DFT results

- metathesis reaction SiBr$_4$ + Al(C$_2$H$_5$)$_3$ → SiBr$_3$CH$_2$CH$_3$ + Al(C$_2$H$_5$)$_2$Br in the gas phase: ωB97X-D3(BJ) Si–Br bond distance (reacting bond, first reactant) 2.18 Å, Si-Br Mayer BO (reacting bond, reactant 1) 1.26, net charge on the Si atom in reactant 1 by Hirshfeld partitioning 0.25 e, R_Al–C (reacting bond in reactant 2) 1.96 Å, MBO of the reacting Al–C bond in reactant 2 1.03, q(Al) (Hirshfeld, second reactant) 0.57 e
- post-reactive complex for SiHBr$_3$ + AlH$_3$ → SiH$_2$Br$_2$ + AlH$_2$Br (ligand exchange, gas phase), spin singlet: ωB97X-D3(BJ) length of the Si–Br bond that is cleaved in the reaction 3.41 Å, bond order (Mayer) of the Si–Br bond broken on going from reactants to products 0.09, length of the Al–H bond that is cleaved in the reaction 3.26 Å, bond order (Mayer) of the Al–H bond broken on going from reactants to products 0.00, d(Si–H) for the bond formed by the reaction 1.47 Å, silicon-hydrogen bond order from Mayer analysis for the bond that the reaction forms 0.94